tetragonal CoMn<sub>2</sub>Rh<sub>9</sub> (P4/mmm) by r2SCAN => formation enthalpy -0.14 eV/atom
La2AuGaAl6 (P4mm) by r2SCAN => formation enthalpy -0.60 eV/atom
monoclinic Ba<sub>6</sub>Br<sub>3</sub>S<sub>2</sub>Sb (C2/m) by r2SCAN+rVV10 => formation enthalpy -2.06 eV/atom
TiCu2Zn2 (Immm) by r2SCAN => formation enthalpy -0.11 eV/atom
triclinic C<sub>12</sub>H<sub>20</sub>CoN<sub>10</sub>O<sub>6</sub> (P-1) by r2SCAN+rVV10 => formation enthalpy -0.32 eV/atom
quaternary Heusler CoFeGaMn (F-43m) by r2SCAN => formation enthalpy -0.07 eV/atom
trigonal Cr<sub>2</sub>HLi<sub>14</sub>N<sub>8</sub> (P-3) by r2SCAN => formation enthalpy -0.74 eV/atom
VNi4Cu3 (I4/mmm) by r2SCAN => formation enthalpy -0.04 eV/atom